Calculated properties

Within DFT (PBEsol), a neutral Ni-on-Ti antisite in NiRh₂Ti (P4/mmm) (supercell size: 32 atoms, reference: pure elements) is found to have a formation energy of 3.1 eV.

Within PET-MAD-S 1.6+D3(BJ) (machine-learned potential), a neutral Cd vacancy (site 2 of 6) in Cd6SSeTe4 (Cm) (24-atom cell, from the pure elements) is found to have a formation energy of 2.7 eV.

Within DFT (PBEsol), a neutral La vacancy in LaRu₂Sb₂ (P4/nmm) (supercell size: 30 atoms, reference: pure elements) is found to have a formation energy of 4.6 eV.

Neutral He at an interstitial site in Al₂CdTe₄ (P4̄2m) (supercell size: 28 atoms, reference: pure elements) was studied in DFT-LDA (remark: doubtful: it includes the strain energy of another functional's geometry), where its formation energy equals 0.3 eV.

Within PET-OMAD-S (machine-learned potential), a neutral Pt-on-La antisite (next to 1 La, 12 Pt and 3 Zn) in La₃Pt₈Zn (Cm) (supercell size: 36 atoms, reference: pure elements) is found to have a formation energy of 3.1 eV.

Within hybrid DFT (HSE06), a neutral S vacancy (site 1 of 3) in a sheet of FeNb₂S₆ (supercell size: 27 atoms, reference: pure elements) (remark: doubtful: it includes the strain energy of another functional's geometry) is found to have a formation energy of 2.2 eV.

Neutral H at an interstitial site in CoRuSi₃V (R3m) (supercell size: 24 atoms, reference: pure elements) was studied in AM05 (remark: doubtful: it includes the strain energy of another functional's geometry), where its formation energy equals 0.1 eV.

A neutral Sb vacancy in Ba₃Sb₃Sr₂ (P6₃/mcm) (supercell size: 32 atoms, reference: pure elements) was studied in DFT (r2SCAN), where its formation energy equals 3.7 eV.

Within DFT (PBEsol), a neutral Cu vacancy in CaCu₄Mg₂ (I4/mmm) (supercell size: 28 atoms, reference: pure elements) is found to have a formation energy of 0.6 eV.

A neutral S-on-Se antisite in SSb₄SeTe₄ (R3m) (supercell size: 40 atoms, reference: pure elements) was studied in PET-OMat-S+D3(BJ) (machine-learned potential), where its formation energy equals 0.0 eV.

A neutral Mn vacancy (next to 7 Co, 6 Mn and 1 Pt) in Co₅Mn₆Pt (Immm) (supercell size: 24 atoms, reference: pure elements) was studied in DFT (PBEsol), where its formation energy equals 2.4 eV.

A neutral Si interstitial in HfCoSi (P4/nmm) (24-atom cell, from the pure elements) was studied in DFT-LDA (remark: doubtful: it includes the strain energy of another functional's geometry), where its formation energy equals 2.3 eV.

A neutral Ta-on-Co antisite (site 3 of 3) in Co₄MoTa (C2/m) (supercell size: 36 atoms, reference: pure elements) was studied in r2SCAN+rVV10 (remark: doubtful: it includes the strain energy of another functional's geometry), where its formation energy equals 0.1 eV.

A neutral Co-on-Pt antisite in Co₂Fe₂NiPt (P3m1) (supercell size: 36 atoms, reference: pure elements) was studied in SevenNet-l3i5 (machine-learned potential), where its formation energy equals 1.0 eV.

Within DFT (PBEsol), the neutral In self-interstitial in Bi₆In₈Mg (R3̄) (supercell size: 30 atoms, reference: pure elements) is found to have a formation energy of -0.2 eV.

A neutral Mo-on-W antisite (next to 8 W) in Mo₂TaW₅ (I4/mmm) (supercell size: 32 atoms, reference: pure elements) was studied in DFT (PBEsol), where its formation energy equals 0.0 eV.

Within BEEF-vdW, a neutral Zn vacancy (14-fold site) in GeRu₄SnZn₂ (P4/mmm) (supercell size: 32 atoms, reference: pure elements) (remark: doubtful: it includes the strain energy of another functional's geometry) is found to have a formation energy of 1.7 eV.

Within PET-OMAD-S (machine-learned potential), a neutral Al-on-Zn antisite (site 1 of 3) in AlGe₃Sr₂Zn₄ (P4̄m2) (supercell size: 30 atoms, reference: pure elements) is found to have a formation energy of 0.1 eV.

A neutral In vacancy in Ag₅InSn (P4/mmm) (supercell size: 28 atoms, reference: pure elements) was studied in r2SCAN+SOC (remark: doubtful: it includes the strain energy of another functional's geometry), where its formation energy equals 1.1 eV.

Within DFT-LDA, a neutral Ge vacancy (site 1 of 4) in Ge₄SeSn₃Te₆ (Cm) (supercell size: 42 atoms, reference: pure elements) is found to have a formation energy of 0.4 eV.

A neutral Zr vacancy (site 5 of 5) in HfN₇NbZr₅ (R3m) (supercell size: 42 atoms, reference: pure elements) was studied in DFT (PBEsol) (remark: doubtful), where its formation energy equals 3.5 eV.

A neutral Al vacancy (next to 4 Sb) in Al₄GaPSb₄ (Cm) (supercell size: 30 atoms, reference: pure elements) was studied in hybrid DFT (HSE06) (remark: doubtful: it includes the strain energy of another functional's geometry), where its formation energy equals 3.4 eV.

Within hybrid DFT (HSE06), a neutral As-on-Ga antisite (site 1 of 3) in AsGaInSb (Pmm2) (supercell size: 24 atoms, reference: pure elements) (remark: doubtful: it includes the strain energy of another functional's geometry) is found to have a formation energy of 1.9 eV.

Within DFT (r2SCAN), the neutral Ti self-interstitial in HfSc₁₄Ti (Amm2) (supercell size: 32 atoms, reference: pure elements) is found to have a formation energy of 1.0 eV.